{"formula": "a-GaZnO (Ga:Zn = 5:1)", "case": "12 Zn atoms, quenched sample no. 5, free of defects", "xc": "r2SCAN with semicore states", "remark": "such values missed their lab check; a learned potential made the glass", "mean absolute ⁶⁷Zn quadrupolar coupling constant C_Q over all sites [MHz]": 18.4, "average absolute nuclear quadrupole coupling constant (C_Q) of ⁶⁷Zn for the 10 sites with 4-fold oxygen coordination [MHz]": 18.6}